r2SCAN meta-GGA run on PdNb₂Sc [P4/nmm, No. 129] finished: largest atomic moment = 0.35 μB, magnetisation = 0.01 T, size of the spin polarisation at Fermi level = 0.00 %, lead of parallel spins over the best other order = 27 meV per magnetic atom
r2SCAN meta-GGA run on V₂Nb₃Ge [C2/m, No. 12] (remark: the magnetic order is undecided) finished: largest atomic moment = 0.53 μB, magnetisation = 0.00 T, size of the spin polarisation at Fermi level = 0.00 %, lead of parallel spins over the best other order = -3 meV per magnetic atom
r2SCAN+U run on VTi₂O₆ [Cc, No. 9] finished: largest atomic moment = 0.79 μB, magnetisation = 0.13 T
r2SCAN+rVV10 run on AgCoBr3 [R3c] finished: largest atomic moment = 2.52 μB, magnetisation = 0.00 T, lead of parallel spins over the best other order = -75 meV per magnetic atom